Formula & Symmetry & System & Functional & Electronic DOS in a window of about ±0.4 eV centered on the Fermi energy [states/eV per atom] \\
\hline
tetragonal MgMoRh$_2$ & P4/mmm & In$_\text{Mg}$ defect, 1-in-8 replacement & DFT-r2SCAN & 0.605 \\
monoclinic Y$_4$SbBi$_3$ & P2/c & neutral v$_\text{Y}$ defect (next to 4 Bi and 2 Sb), 32-atom host supercell & DFT-PBEsol & 0.343 \\
tetragonal MoSn$_2$ & I4/mcm & neutral H$_\text{i}$ defect, 24-atom host supercell & DFT-PBEsol & 0.458 \\
rhombohedral Hf$_2$Cr$_3$Al & R$\bar{3}$m & - & AM05 & 1.126 \\